## ZnSiAs$_{2}$ (2 1 1) (P$\bar{4}$2c)
r2SCAN+rVV10 results
surface energy: 0.96 J/m²

## Ti$_{3}$ZrN$_{3}$ (3 1 $\bar{1}$) (Cm)
r2SCAN results
surface energy: 1.64 J/m²

## BiIrSe2 (R-3m), (0001) surface
r2SCAN+rVV10 results
surface energy: 0.60 J/m²

## ZnCo (2 0 1) (P4/mmm)
r2SCAN results
surface energy: 1.81 J/m²

## BeAl2Se4 (Fd-3m), (111) surface
PBEsol results
surface energy: 0.40 J/m²

## CaScAsF2 (P3m1), (0001) surface
r2SCAN results
remark: may be polar
surface energy: 0.62 J/m²

## VFe3 (Fm-3m), (331) surface
r2SCAN results
surface energy: 2.70 J/m²

## Te$_{4}$S (10$\bar{1}$0) (P3$_{2}$21)
r2SCAN+rVV10 results
surface energy: 0.22 J/m²

## SnGaAgSiP$_{4}$ (1 0 3) (I$\bar{4}$)
r2SCAN results
surface energy: 0.85 J/m²

## Tc$_{3}$ReSc$_{2}$ (11$\bar{2}$0) (P6$_{3}$/mmc)
r2SCAN results
surface energy: 2.49 J/m²

## Cu$_{2}$ThSi$_{2}$ (1 1 6) (I4/mmm)
r2SCAN results
surface energy: 1.53 J/m²

## CsRb8AuO (Cmcm), (010) surface
r2SCAN results
surface energy: 0.08 J/m²

## Ru$_{2}$MoTi (2 2 1) (Fm$\bar{3}$m)
PBEsol results
surface energy: 2.37 J/m²

## Au$_{6}$AgCu$_{6}$ (1 1 0) (I4/mmm)
r2SCAN results
surface energy: 1.26 J/m²

## TiMg$_{6}$O$_{8}$ (1 0 0) (Fm$\bar{3}$m)
r2SCAN results
surface energy: 1.06 J/m²

## Ti$_{6}$Si$_{2}$B (20$\bar{2}$1) (P$\bar{6}$2m)
r2SCAN results
surface energy: 2.43 J/m²